First-principles data

r²SCAN run on lanthanum nickel silicide (LaNi10Si2) (space group P4/nmm) finished: average Bader volume of La = 18.0 Å^3, average Bader volume of Ni = 11.7 Å^3, average Bader volume of Si = 11.4 Å^3
r2SCAN+rVV10 run on SrSb6S8I4 (space group P-1) finished: average Bader volume of Sr = 20.0 Å^3, average Bader volume of Sb = 23.5 Å^3, average Bader volume of S = 28.6 Å^3, average Bader volume of I = 46.6 Å^3